DFT results

Compound; Space group; lab value; Method; Density [g/cm³]; Energy above competing phases [meV/atom]; Cohesive energy [eV/atom]
ramsdellite TiO2; Pnma; "density 3.87 g/cm³ (TiO2-R (ramsdellite)); TiO2 (phase not stated): cohesive energy 456 kcal/mol (total bonding energy per mole of formula units)"; r²SCAN+rVV10; 3.98; 63; 6.86
zircon-type HfSiO4; -; density 6.97 g/cm³ (hafnon, calculated from X-ray cell, synthetic); r²SCAN+rVV10; 6.99; -50; 7.33